At the HSE level, Mg2RuH6 (space group Fm-3m) (at 6 GPa) shows a cell parameter a of 6.440 angstrom, a crystal density of 3.873 g/cm³, an average nearest-neighbour interatomic distance of 1.797 angstrom, a smallest first-neighbour distance of magnesium of 2.277 angstrom, a maximum distance from Mg to its first-shell neighbors of 2.277 angstrom and a volumetric change of -6.135 %. At the r²SCAN level, Hf3NbC2Si2 (space group P3m1, no. 156) shows a cell parameter a of 3.246 angstrom, a unit cell dimension c of 13.14 angstrom, a crystal density of 9.814 g/cm³, an average nearest-neighbour interatomic distance of 2.376 angstrom, a smallest first-neighbour distance of silicon of 2.693 angstrom and a maximum distance from Si to its first-shell neighbors of 2.786 angstrom.